Simulation summary

We ran HSE06 on In_Hf–F_O in m-hafnium dioxide (on the O site with 3 Hf neighbours at a mean 2.08 Å, net spin 1 μB at charge +1 and 0 μB at charge 0) (remark: the host itself traps this carrier about as well) and found that its transition level above valence band (+1/0) is 0.34 eV and its transition level below conduction band (+1/0) is 5.38 eV.
When the point defect Clᵢ in Y₃Al₅O₁₂ garnet is calculated with r²SCAN with HSE06 band edges (remark: a lower state may be missing; a charge may not be stable; the host's gap may be too narrow; the guest may have taken a host atom's site), the transition level above valence band (+2/+1) is 1.13 eV and the transition level below conduction band (+2/+1) is 5.12 eV.
We ran DD-r²SCAN on Al on Si's site next to Au on Si's site in diamond cubic Si (Fd-3m) (in its lowest form at each charge) (remark: the spin is unsure) and found that its transition level above valence band (+1/0) is 0.15 eV, its pressure coefficient of the transition level's height above the valence band (+1/0) is 0 meV/GPa and its pressure coefficient of the transition level's depth below the conduction band (+1/0) is -17 meV/GPa.
We ran HISS on the point defect Mg_Sc in bixbyite scandium(III) oxide (on the Sc site with 6 O neighbours at a mean 2.12 Å, net spin 1 μB at charge 0 and 0 μB at charge -1, in a metastable form at charge 0) (remark: the same atoms are lower as another defect; the host itself traps this carrier about as well; this method missed its lab check) and found that its transition level above valence band (0/-1) is 1.12 eV and its transition level below conduction band (0/-1) is 5.53 eV.
When substitutional F at the Se site in a freestanding 2H-WSe₂ monolayer under a tensile biaxial strain of 2% is calculated with HSE06 (remark: the carrier is lower when delocalised; such values missed their lab check), the transition level above valence band (0/-1) is 2.02 eV, the transition level below conduction band (0/-1) is -0.23 eV and the transition level relative to the vacuum level (0/-1) is -3.54 eV.
When Mo on Zn's site in zinc-blende ZnS (F-43m) is calculated with r²SCAN with HSE06 band edges (remark: less sure for a partly filled d or f shell; a charge may not be stable; the host's gap may be too narrow), the transition level above valence band (0/-2) is 3.36 eV and the transition level below conduction band (0/-2) is 0.02 eV.
We ran HSE06 on Cl_C–As_Si in 4H-carborundum (on the hexagonal site of Si and the quasi-cubic site of C, net spin 1 μB at charge +3 and 0 μB at charge +2) (remark: the pair isn't bound at some charges) and found that its transition level above valence band (+3/+2) is 0.86 eV and its transition level below conduction band (+3/+2) is 2.28 eV.
We ran HSE06 on the point defect W_In in tetragonal InAlP₂ (P4̄m2, tetragonal) (remark: spin-orbit coupling matters here, and is left out; less sure for a partly filled d or f shell; a charge may not be stable) and found that its transition level above valence band (+2/+1) is 0.10 eV and its transition level below conduction band (+2/+1) is 2.17 eV.
When the point defect Crᵢ in hafnium zirconate (HfZrO₄) (P1̄, triclinic) (an ordered alloy) is calculated with HSE06 (remark: a lower state may be missing; less sure for a partly filled d or f shell; a charge may not be stable; the host's gap may be too narrow; this method missed its lab check), the transition level above valence band (+1/0) is 5.00 eV, the transition level below conduction band (+1/0) is 0.45 eV, the transition level above valence band (0/-1) is 5.12 eV and the transition level below conduction band (0/-1) is 0.33 eV.
When As on O's site in bixbyite In2O3 (Ia-3) (net spin 0 μB at charge +3 and 1 μB at charge +2, in a metastable form at charge +3) is calculated with HISS (remark: it has rearranged away from the named sites; one charge is never the lowest (negative U); this method missed its lab check), the transition level above valence band (+3/+2) is 2.67 eV and the transition level below conduction band (+3/+2) is 0.88 eV.
We ran r2SCAN on the point defect Ta_Al in wurtzite aluminium nitride (P6₃mc, hexagonal) (net spin 2 μB at charge 0 and 3 μB at charge -1) (remark: this method missed its lab check) and found that its transition level above valence band (0/-1) is 4.61 eV and its transition level below conduction band (0/-1) is 0.29 eV.
We ran r²SCAN+rVV10+SOC on NO group replacing one Se atom in a suspended 1T-PtSe₂ monolayer (remark: such values missed their lab check) and found that its transition level above valence band (+1/0) is -0.26 eV, its transition level below conduction band (+1/0) is 1.65 eV and its transition level relative to the vacuum level (+1/0) is -6.01 eV.
We ran G₀W₀@r²SCAN + r²SCAN relaxation energies on the point defect Rh_Al in CuAu-ordered GaAlAs₂ (P4̄m2, tetragonal) (an ordered alloy) (remark: less sure for a partly filled d or f shell; a charge may not be stable; not converged with the cell's size; not checked against measurements) and found that its transition level above valence band (+2/+1) is 0.29 eV.
We ran DD-RSH-CAM + a hydrogenic model with r²SCAN's band mass on the point defect Bi_S in 3R-molybdenum(IV) sulfide (R3m, rhombohedral) (on the 3a site with 3 Mo neighbours at a mean 2.40 Å) (remark: not converged with the cell's size; spin-orbit coupling matters here, and is left out; this method missed its lab check) and found that its transition level above valence band (0/-1) is 0.08 eV and its transition level below conduction band (0/-1) is 1.24 eV.
We ran r²SCAN+rVV10 on r²SCAN geometries on an isolated Sn atom dissolved in a-SiOC (9% C, no H) (mean over cells' lowest sites) (remark: not checked against measurements; the glass is a bond-switching model) and found that its transition level above valence band (+2/0) is 2.04 eV.
When the point defect Cu_Zn in wurtzite zinc monoxide (P6₃mc, hexagonal) (net spin 2 μB at charge +1 and 1 μB at charge 0) is calculated with r2SCAN (remark: this method missed its lab check), the transition level above valence band (+1/0) is 0.04 eV and the transition level below conduction band (+1/0) is 1.22 eV.